When a (010)-oriented Sr$_2$PdO$_4$ surface (space group Pbam, no. 55) (14.6 Å slab) is calculated with r²SCAN, the electron affinity is 3.06 eV.